DFT results

## triclinic selenium monosulfide [P1, #1], ordered, space group P1, 67% unlike pairs
PBE+D3(BJ) results
remark: doubtful
unit-cell parameter a: 4.121 Å

## rhombohedral Li2TaNbO6 [R3, #146], biaxially strained by +2.4% in the (0001) plane
PBE results
unit-cell parameter a: 5.311 Å
length of lattice vector c: 13.77 Å
density: 5.682 g cm⁻³
mean nearest-neighbour distance: 1.958 Å
shortest center-to-vertex distance in the O coordination polyhedron: 1.904 Å
d_max from O to its first coordination shell: 2.315 Å

## Pt3PdSi4 [Pm], +1.5% biaxial strain in the (010) plane
LDA results
unit-cell parameter a: 5.622 Å
b-axis lattice constant: 3.503 Å
length of lattice vector c: 6.016 Å
density: 11.27 g cm⁻³
mean nearest-neighbour distance: 2.424 Å
shortest center-to-vertex distance in the Pt coordination polyhedron: 2.415 Å

## trigonal Sn3Si3CGe5 [P3m1, #156]
PBEsol results
unit-cell parameter a: 3.983 Å
length of lattice vector c: 19.75 Å
density: 4.991 g cm⁻³
mean nearest-neighbour distance: 2.372 Å

## monoclinic PtPdSe4 [P21/c, #14], P = 2 GPa
rev-vdW-DF2 results
unit-cell parameter a: 5.928 Å
b-axis lattice constant: 5.978 Å
length of lattice vector c: 6.832 Å
density: 8.470 g cm⁻³
mean nearest-neighbour distance: 2.476 Å
shortest center-to-vertex distance in the Se coordination polyhedron: 2.462 Å

## orthorhombic rubidium hydroxide [Cmcm, #63], biaxially strained by +2% in the (001) plane
PBE results
unit-cell parameter a: 4.304 Å
length of lattice vector c: 4.183 Å
density: 2.976 g cm⁻³
mean nearest-neighbour distance: 1.573 Å
shortest center-to-vertex distance in the Rb coordination polyhedron: 2.770 Å
(001) out-of-plane strain: -0.840 %
experiment: unstrained RbOH (B33, Cmcm): density 3.203 g/cm³

## tetragonal HfZr3S8 [I-42m, #121], P = 1 GPa
PBE results
unit-cell parameter a: 6.223 Å
length of lattice vector c: 12.81 Å
density: 4.745 g cm⁻³
mean nearest-neighbour distance: 2.514 Å
shortest center-to-vertex distance in the S coordination polyhedron: 2.449 Å
d_max from S to its first coordination shell: 2.732 Å

## monoclinic ZrWO5 [Pm, #6]
PBEsol results
unit-cell parameter a: 3.883 Å
b-axis lattice constant: 3.794 Å
length of lattice vector c: 6.572 Å
density: 6.149 g cm⁻³
mean nearest-neighbour distance: 1.897 Å
lattice parameter β (conventional cell): 97.88 degrees

## monoclinic WZr2SnTe8 [Pm, #6], P = 4 GPa
rev-vdW-DF2 results
unit-cell parameter a: 7.009 Å
b-axis lattice constant: 3.700 Å
length of lattice vector c: 12.88 Å
density: 7.640 g cm⁻³
mean nearest-neighbour distance: 2.802 Å
average of the 8 shortest interatomic distances from the Zr site: 3.084 Å

## orthorhombic tantalum pentoxide [Pmm2, #25], biaxially strained by -1% in the (001) plane
r2SCAN results
unit-cell parameter a: 3.801 Å
b-axis lattice constant: 7.261 Å
length of lattice vector c: 6.240 Å
density: 8.523 g cm⁻³
mean nearest-neighbour distance: 1.926 Å
shortest center-to-vertex distance in the O coordination polyhedron: 1.914 Å
experiment: unstrained Ta2O5 (rhombic): density 8.2 g/cm³

## trigonal Co2Ag3Cu11 [P3m1, #156]
LDA results
unit-cell parameter a: 2.580 Å
length of lattice vector c: 33.17 Å
density: 9.903 g cm⁻³
mean nearest-neighbour distance: 2.497 Å
shortest center-to-vertex distance in the Cu coordination polyhedron: 2.454 Å
d_max from Cu to its first coordination shell: 2.700 Å

## rhombohedral Ga5P2As3 [R3m, #160]
PBEsol results
unit-cell parameter a: 3.939 Å
length of lattice vector c: 48.24 Å
density: 4.883 g cm⁻³
mean nearest-neighbour distance: 2.396 Å